At the HSE06 on r2SCAN geometries level, a hydroxyl's H at an O vacancy holding two H (charge +2) in amorphous In-Ga-Zn oxide (In:Ga:Zn = 2:1:1) (remark: such values missed their lab check, which had only other elements; a learned potential made the glass; some sites include a lasting rearrangement of the glass) shows a magnitude of the ²H NQCC C_Q, 8-site average of 0.240 MHz, a lowest absolute value of C_Q(²H) across 8 sites of 0.177 MHz, a largest ²H NMR quadrupolar coupling magnitude C_Q in a set of 8 sites of 0.292 MHz and a 1σ variation over 8 sites in the unsigned ²H NMR quadrupolar coupling C_Q of 0.043 MHz. According to DFT-r2SCAN, an H on metal at an O vacancy holding two H (charge +2) in amorphous oxide with a metal composition of In:Ga:Zn = 5:1:6 (remark: such values missed their lab check, which had only other elements; a learned potential made the glass; some sites include a lasting rearrangement of the glass) has a magnitude of the ²H NQCC C_Q, 7-site average of 0.062 MHz, a lowest absolute value of C_Q(²H) across 7 sites of 0.040 MHz, a largest ²H NMR quadrupolar coupling magnitude C_Q in a set of 7 sites of 0.085 MHz and a 1σ variation over 7 sites in the unsigned ²H NMR quadrupolar coupling C_Q of 0.014 MHz. At the DFT-r2SCAN level, an H on metal at interstitial H (charge -1) in amorphous In-Ga-Zn oxide (In:Ga:Zn = 2:1:3) (remark: such values missed their lab check, which had only other elements; a learned potential made the glass; some sites aren't minima in HSE06; some sites include a lasting rearrangement of the glass; most sites probably have a lower form) shows a site-averaged ²H quadrupolar coupling magnitude abs(C_Q) over 3 sites bonded to 1 In and 1 Ga of 0.066 MHz, a site-averaged ²H quadrupolar coupling magnitude abs(C_Q) over 5 sites bonded to 1 In and 1 Zn of 0.067 MHz, a ²H NQCC magnitude abs(C_Q), averaged over the 7 sites where it is bonded to 2 Zn of 0.061 MHz and a ²H NQCC magnitude abs(C_Q), averaged over the 3 sites where it is bonded to 3 Zn of 0.061 MHz. At the HSE06 on r2SCAN geometries level, an H on metal at two interstitial H from a split H2 (charge 0) in amorphous In-Zn mixed oxide with a molar In-to-Zn ratio of 2:1 (remark: such values missed their lab check, which had only other elements; a learned potential made the glass) shows a magnitude of the ²H NQCC C_Q, 4-site average of 0.043 MHz, a lowest absolute value of C_Q(²H) across 4 sites of 0.033 MHz, a largest ²H NMR quadrupolar coupling magnitude C_Q in a set of 4 sites of 0.060 MHz and a 1σ variation over 4 sites in the unsigned ²H NMR quadrupolar coupling C_Q of 0.013 MHz. According to DFT-r2SCAN, an H on metal at an O vacancy holding one H (charge +1) in amorphous oxide with a metal composition of In:Ga:Zn = 1:2:1 (remark: such values missed their lab check, which had only other elements; a learned potential made the glass; some sites include a lasting rearrangement of the glass) has a magnitude of the ²H NQCC C_Q, 24-site average of 0.068 MHz, a lowest absolute value of C_Q(²H) across 24 sites of 0.041 MHz, a largest ²H NMR quadrupolar coupling magnitude C_Q in a set of 24 sites of 0.089 MHz, a 1σ variation over 24 sites in the unsigned ²H NMR quadrupolar coupling C_Q of 0.013 MHz, a ²H NQCC magnitude abs(C_Q), averaged over the 8 sites where it is bonded to 1 Ga of 0.074 MHz and a site-averaged ²H quadrupolar coupling magnitude abs(C_Q) over 3 sites bonded to 1 Ga and 1 Zn of 0.074 MHz. According to HSE06 on r2SCAN geometries, a hydroxyl's H at interstitial H (charge +1) in amorphous oxide with a metal composition of In:Ga:Zn = 3:2:1 (remark: such values missed their lab check, which had only other elements; a learned potential made the glass; some sites include a lasting rearrangement of the glass) has a magnitude of the ²H NQCC C_Q, 32-site average of 0.234 MHz, a lowest absolute value of C_Q(²H) across 32 sites of 0.136 MHz, a largest ²H NMR quadrupolar coupling magnitude C_Q in a set of 32 sites of 0.291 MHz, a 1σ variation over 32 sites in the unsigned ²H NMR quadrupolar coupling C_Q of 0.039 MHz, an unsigned quadrupolar coupling C_Q of the ²H nucleus, average of the 3 sites where its oxygen atom has bonds to 1 Ga and 1 Zn of 0.256 MHz and a mean ²H abs(C_Q), 4 sites whose O is bonded to 2 In of 0.235 MHz. According to DFT-r2SCAN, an H on metal at an O vacancy holding two H (charge 0) in amorphous In-Zn mixed oxide with a molar In-to-Zn ratio of 5:1 (remark: such values missed their lab check, which had only other elements; a learned potential made the glass; some sites aren't minima in HSE06; some sites include a lasting rearrangement of the glass) has a site-averaged ²H quadrupolar coupling magnitude abs(C_Q) over 5 sites bonded to 1 In and 1 Zn of 0.046 MHz.